* ZrSi4C5 [P3m1]: GFN1-xTB (tight binding) lowest zone-center optical phonon frequency (negative if imaginary) 52.72 cm⁻¹
* ordered CuI0.25Cl0.75 [P-43m], biaxially strained by -3% in the (111) plane: LDA lowest zone-center optical phonon frequency (negative if imaginary) 47.06 cm⁻¹
* titanium nickel silicide (TiNiSi4) [P4/mmm]: MACE-MPA-0 (machine-learned potential) lowest zone-center optical phonon frequency (negative if imaginary) 183.5 cm⁻¹
* Ga8Se7S [P3m1]: PET-MAD-S 1.6+D3(BJ) (machine-learned potential) lowest zone-center optical phonon frequency (negative if imaginary) 13.15 cm⁻¹
* yttrium scandium indium nitride (YScIn2N4) [P2/m]: PET-OMat-S (machine-learned potential) lowest zone-center optical phonon frequency (negative if imaginary) 101.9 cm⁻¹
* tantalum tungsten carbide (TaWC2) [P4/mmm], biaxially strained by +1.2% in the (001) plane: SevenNet-l3i5 (machine-learned potential) lowest zone-center optical phonon frequency (negative if imaginary) -95.83 cm⁻¹
* Al3PNSb [P3m1]: PET-OMat-S (machine-learned potential) lowest zone-center optical phonon frequency (negative if imaginary) 68.23 cm⁻¹
* NaCuSn intermetallic [P63/mmc]: SevenNet-0 (machine-learned potential) (remark: doubtful: it relaxed to a cell whose proportions differ from the given one's by over 8%) lowest zone-center optical phonon frequency (negative if imaginary) 58.49 cm⁻¹
* mercury zinc telluride (Hg2ZnTe3) [Imm2], biaxially strained by +0.75% in the (010) plane: PET-OMAD-S+D3(BJ) (machine-learned potential) lowest zone-center optical phonon frequency (negative if imaginary) 16.99 cm⁻¹
* CoAu2CuSn4 [P2/m]: SevenNet-l3i5 (machine-learned potential) lowest zone-center optical phonon frequency (negative if imaginary) 36.30 cm⁻¹
* lutetium niobate [P-4m2]: PET-OMAD-S (machine-learned potential) lowest zone-center optical phonon frequency (negative if imaginary) -119.3 cm⁻¹
* AlBO3 [R-3c], on the lattice of ScBO3: PBEsol lowest zone-center optical phonon frequency (negative if imaginary) -81.93 cm⁻¹, direction-averaged optical dielectric constant 3.387, isotropically averaged refractive index n(λ → ∞) 1.840, linear birefringence (e-ray index minus o-ray index) -0.102
* Na2LiSbO4 [P-6m2], biaxially strained by -1% in the (0001) plane: MACE-MPA-0 (machine-learned potential) lowest zone-center optical phonon frequency (negative if imaginary) 96.83 cm⁻¹
* WSnS3Se [P3m1]: PBE+D3(BJ) lowest zone-center optical phonon frequency (negative if imaginary) 30.82 cm⁻¹
* orthorhombic ZnSb [Pbca]: PBEsol lowest zone-center optical phonon frequency (negative if imaginary) 33.71 cm⁻¹
* Na2MgSn intermetallic [P63/mmc], uniaxial [0001] strain of +2%, laterally clamped: MACE-MPA-0+D3(BJ) (machine-learned potential) lowest zone-center optical phonon frequency (negative if imaginary) 51.34 cm⁻¹
* Mg2ZrGeO6 [R3]: rigid-ion Morse (force field) lowest zone-center optical phonon frequency (negative if imaginary) 198.4 cm⁻¹
* ordered Si0.5Ge0.5 [R-3m], uniaxially strained by -1% along [11-20]: PET-OMat-S (machine-learned potential) lowest zone-center optical phonon frequency (negative if imaginary) 75.56 cm⁻¹
* copper hafnium titanium antimonide (CuHfTiSb3) [Pmm2]: PET-OMat-S (machine-learned potential) lowest zone-center optical phonon frequency (negative if imaginary) 65.06 cm⁻¹
* wurtzite AlP [P63mc], +3% uniaxial strain along [11-20]: PBEsol lowest zone-center optical phonon frequency (negative if imaginary) 98.54 cm⁻¹, direction-averaged optical dielectric constant 8.434; vs observed: unstrained AlP (sphalerite, F-43m): electronic permittivity = 7.5 (derived from refractive index measurements)
* wurtzite GaN [P63mc]: LDA lowest zone-center optical phonon frequency (negative if imaginary) 139.1 cm⁻¹
* wurtzite gallium(III) arsenide [P63mc]: PW91 lowest zone-center optical phonon frequency (negative if imaginary) 55.11 cm⁻¹
* calcium titanium oxide [Pm-3m], lattice fixed to that of SrTiO3: PBEsol lowest zone-center optical phonon frequency (negative if imaginary) -165.8 cm⁻¹, direction-averaged optical dielectric constant 6.360; vs observed: unstrained CaTiO3 (perovskite, Pnma): electronic permittivity = 6.3
* ordered TiSi0.5Ge0.5 [Pmmm]: LDA lowest zone-center optical phonon frequency (negative if imaginary) 81.69 cm⁻¹